First-principles data

RbLi₂Bi (R-3m, no. 166); PET-MAD-S 1.6 (machine-learned potential); incompressibility: 15 GPa
MnCoNi₂Te₈ (C2/m, no. 12); rVV10 (remark: not the ground state); incompressibility: 44 GPa
SrPbCu₂P₂ (P-3m1, no. 164); HSE06; electronic DOS in a window of about ±0.2 eV centered on the Fermi energy: 0.103 states/eV per atom; GH: 43.69 GPa; polycrystalline Young's modulus (Hill): 109.1 GPa; elastic stiffness c11: 149.4 GPa; elastic stiffness c12: 45.09 GPa; elastic stiffness c13: 42.44 GPa
TiNbSe₄ (P-3m1, no. 164); rVV10; lowest optical phonon frequency at Γ (imaginary shown as negative): 28.06 cm⁻¹
Pb2CGe (P63mc); LAK; electronic DOS in a window of about ±0.2 eV centered on the Fermi energy: 0.303 states/eV per atom
MgCdZn₃Te₅ (R3m, no. 160); LDA; formation enthalpy: -0.47 eV/atom
MgVO₂ (C2/m, no. 12); PBEsol; Debye temperature from elastic constants: 749.7 K
Nb2W3Co4 (P-3m1); PBEsol (remark: doubtful: this method may have relaxed the cell to another structure than the given one); electronic DOS in a window of about ±0.2 eV centered on the Fermi energy: 1.177 states/eV per atom; spin polarisation near the Fermi level: 0.22 %; highest spin magnetic moment among all atomic sites: 1.163 Bohr magnetons
Al₂PAs (Pmc2₁, no. 26), +1.5% uniaxial strain along [100], other dimensions held; HSE06; theoretical electronic band gap: 2.37 eV
Sr₂Ir₂InSi (P4mm, no. 99); PBEsol; in-plane ρλ product: 22.58 10⁻¹⁶ Ω m²; c-axis resistivity–mean free path product: 21.33 10⁻¹⁶ Ω m²; νH: 0.217; longitudinal wave speed cL in a polycrystal: 3.553 km s⁻¹; transverse sound velocity vt of the polycrystalline aggregate: 2.136 km s⁻¹; Debye temperature from elastic constants: 245.1 K
Na₂BaSrBi₂ (P-4m2, no. 115); HSE06; average volume per atom: 41.0 Å3/atom
K2PtCl6-type K₂RuBr₆; r2SCAN; magnetization M: 0.22 Bohr magnetons per atom